optB88-vdW run on HfS2Se2Zr, ultrathin sheet (remark: doubtful: it includes the strain energy of another functional's geometry) finished: ΔE_mix vs. isostructural 2D HfZrS4 and 2D HfZrSe4 = 0.611 meV atom⁻¹